{"formula": "clean wurtzite ZnO(10-10)", "case": "surface O atom (bonded to 3 Zn, and to Si of the adsorbate; 0.2 Å above the adsorbate-free surface's top heavy atom) beside the adsorbed product of the step SiH2(NEt2)2 → SiH2(NEt2)* + NEt2*, adsorbed at an areal density of 0.75/nm²", "xc": "r2SCAN on r2SCAN+rVV10 geometries", "remark": "the product may have lower forms", "atoms-in-molecules (AIM) charge on O in the ground state [e]": -1.49, "Bader charge on core-ionised O, counting the hole's positive charge [e]": -0.91}
{"formula": "hexagonal boron nitride", "case": "O–Si complex (O_N–Si_B), at the measured lattice, charge 0, atom: O with 2 B at 1.44 Å and 1 Si at 1.91 Å, part of the defect", "xc": "DFT (r2SCAN)", "QTAIM atomic charge of O in the ground state [e]": -1.67}
{"formula": "F-terminated monoclinic HfO2(001) (7.6 bridging F/nm²)", "case": "O atom (bonded to C, and to Hf of the surface; accepting an H bond from O) of intact adsorbed acetylacetone (enol), adsorbed at an areal density of 0.95/nm²", "xc": "r2SCAN on r2SCAN+rVV10 geometries", "remark": "one of several forms of this termination; the surface is metastable, as it has a lower form", "atoms-in-molecules (AIM) charge on O in the ground state [e]": -1.24, "Bader charge on core-ionised O, counting the hole's positive charge [e]": -0.75, "change in adsorbate Bader electron population from the ground state to the core-hole state (overestimates electron transfer)": 0.13}
{"formula": "alpha-Al2O3", "sg": "R-3c", "case": "La on Al's site next to Si on Al's site, charge -1", "xc": "DFT (r2SCAN)", "Bader partial charge q on one oxygen atom lying 1.3 Å from the defect center [e]": -1.65, "Bader partial charge q on one oxygen atom lying 1.9 Å from the defect center [e]": -1.51, "Bader partial charge q on one oxygen atom lying 2.0 Å from the defect center [e]": -1.69, "Bader partial charge q on one oxygen atom lying 2.3 Å from the defect center [e]": -1.64, "Bader partial charge q on one oxygen atom lying 2.5 Å from the defect center [e]": -1.69, "Bader partial charge q on one oxygen atom lying 2.6 Å from the defect center [e]": -1.62}
{"formula": "hexagonal lanthanum(III) oxide", "case": "Hf–O complex (Hf_La–O_i), charge -1, atom: O with 1 Hf at 1.95 Å, 1 O at 2.42 Å and 3 La at 2.52 to 2.53 Å, part of the defect", "xc": "DFT (r2SCAN)", "QTAIM atomic charge of O in the ground state [e]": -1.31}
{"formula": "HfZrO4", "sg": "Pc", "case": "La on Hf's site next to N on O's site, polar orthorhombic phase, Hf and Zr in alternate (001) planes, charge +2, on the O site with 2 Hf at 2.12 to 2.24 Å and 2 Zr at 2.15 to 2.26 Å", "xc": "DFT (r2SCAN)", "Bader partial charge q on one oxygen atom lying 2.3 Å from the defect center [e]": -1.33, "Bader charge of one O atom 2.4 Å from the defect center (lower value of the 2 types at that distance) [e]": -1.33, "partial charge q from Bader analysis of one O atom 2.4 Å away from the defect center, the higher in signed value of 2 types there [e]": -0.88, "Bader partial charge q on one oxygen atom lying 2.6 Å from the defect center [e]": -0.93, "Bader partial charge q on one hafnium atom lying 2.6 Å from the defect center [e]": 2.56, "Bader partial charge q on one zirconium atom lying 2.7 Å from the defect center [e]": 2.62}
{"formula": "monoclinic HfO2(001) between Ti3AlC(001) electrodes", "case": "O atom (bonded to 1 Al at 1.90 Å and 2 Hf at 2.00 to 2.12 Å; 2.7 Å from the defect's centre; 1.9 Å into the monoclinic HfO2(001) from the electrode's outer plane) at a Ti vacancy (in the electrode's outer plane) in a stack", "xc": "DFT (r2SCAN)", "remark": "one small model of the interface; atoms move off their sites; the stack's own moments are left out", "oxygen net charge from Bader partitioning of the ground-state density [e]": -1.53, "electron gain on the core-hole atom in bands within about 1 eV of the Fermi level": 0.00}
{"formula": "CH3-functionalized α-cristobalite SiO2(101) with 4.9 Si–CH3 sites/nm²", "case": "O atom (in O4Ru; bonded to Ru; one of 2 alike) of reacted RuO4 (turned into CH3O4Ru (with CH3 from the slab, on Si)), adsorbed at an areal density of 0.61/nm²", "xc": "r2SCAN on r2SCAN+rVV10 geometries", "remark": "other products may be lower", "atoms-in-molecules (AIM) charge on O in the ground state [e]": -0.63}
{"formula": "dimerized Si(100) (2×1) with a monolayer of H, one on each dimer atom", "case": "O atom (in Cl2OV; bonded to V) of the adsorbed product of the step Si-H* + VOCl3 → Si-VOCl2* + HCl, adsorbed at an areal density of 0.85/nm²", "xc": "r2SCAN on r2SCAN+rVV10 geometries", "remark": "the product may have lower forms; less sure, as electrons probably drifted into a level that the hole pulls down", "Bader charge on core-ionised O, counting the hole's positive charge [e]": -0.53, "change in adsorbate Bader electron population from the ground state to the core-hole state (overestimates electron transfer)": 0.59}
{"formula": "hydroxylated (001) face of anatase-phase TiO2 bearing 4.7 terminal OH groups per square nanometer", "case": "O atom (bonded to O and 3 Ti of the surface) of adsorbed atomic O, adsorbed at an areal density of 0.78/nm²", "xc": "r2SCAN on r2SCAN+rVV10 geometries", "remark": "the real surface's full reconstruction is left out; a bond of the surface opens", "atoms-in-molecules (AIM) charge on O in the ground state [e]": -0.67}
{"formula": "wurtzite AlN", "sg": "P63mc", "case": "O on N's site next to Y on Al's site, charge +1, atom: O with 3 Al at 1.89 to 1.92 Å and 1 Y at 2.19 Å, part of the defect", "xc": "DFT (r2SCAN)", "QTAIM atomic charge of O in the ground state [e]": -1.68}
{"formula": "romarchite (stannous oxide)", "case": "F–In complex (F_O–In_Sn), charge state 0", "xc": "DFT (r2SCAN)", "Bader partial charge q on one oxygen atom lying 2.2 Å from the defect center [e]": -1.30, "Bader partial charge q on one oxygen atom lying 2.3 Å from the defect center [e]": -1.31, "Bader partial charge q on one oxygen atom lying 2.9 Å from the defect center [e]": -1.31, "mean Bader charge on 2 Sn atoms at 2.9 Å from the defect centre [e]": 1.33, "Bader partial charge q on one tin atom lying 3.0 Å from the defect center [e]": 1.33, "mean Bader charge on 2 O atoms at 3.5 Å from the defect centre [e]": -1.31}
{"formula": "W(110)/a-SiO2/W(110) stack with 1.8 extra O atoms per nm²", "case": "O atom (bonded to 1 Si at 1.58 Å and 1 Al at 1.74 Å with an angle of 142°; bonded to the added Al; 3.6 Å into the amorphous SiO2 from the electrode's outer plane) at Al on Si's site (3.0 Å into the amorphous SiO2 from the electrode's outer plane) in a stack", "xc": "DFT (r2SCAN)", "remark": "one small model of the interface; the stack has a lower, rebuilt form; includes a wider rearrangement of the stack", "oxygen net charge from Bader partitioning of the ground-state density [e]": -1.67, "electron gain on the core-hole atom in bands within about 1 eV of the Fermi level": 0.00}
{"formula": "wurtzite GaN", "sg": "P63mc", "case": "Be on Ga's site next to O on N's site, charge 0, atom: O with 3 Ga at 1.95 Å and 1 Be at 2.34 Å, part of the defect", "xc": "DFT (r2SCAN)", "QTAIM atomic charge of O in the ground state [e]": -1.33}
{"formula": "amorphous InGaZnO4 with 6.9 OH per nm²", "case": "surface O atom (bonded to Ga and 2 Zn; 2.8 Å below the adsorbate-free surface's top heavy atom) beside intact adsorbed (3-dimethylaminopropyl)dimethylindium, coverage 0.86 per nm²", "xc": "r2SCAN on r2SCAN+rVV10 geometries", "remark": "one small patch, and a learned potential made the glass; the surface is metastable, as it has a lower form; partly dissociated, with a bond stretched by over 18%; a bond of the surface opens", "atoms-in-molecules (AIM) charge on O in the ground state [e]": -1.26, "Bader charge on core-ionised O, counting the hole's positive charge [e]": -0.77}
{"formula": "(OH + H)/Ge(100)-(2×1) (one pair per dimer, all OH on one side of the row)", "case": "O atom (in C5H2F6O2; bonded to H and C; accepting an H bond from O, donating an H bond to O) of reacted hexafluoroacetylacetone (enol) (turned into C5H3F6O3 (with OH from the slab, on Ge)), adsorbed at an areal density of 0.78/nm²", "xc": "r2SCAN on r2SCAN+rVV10 geometries", "remark": "other products may be lower", "atoms-in-molecules (AIM) charge on O in the ground state [e]": -1.21, "Bader charge on core-ionised O, counting the hole's positive charge [e]": -0.78, "change in adsorbate Bader electron population from the ground state to the core-hole state (overestimates electron transfer)": 0.18}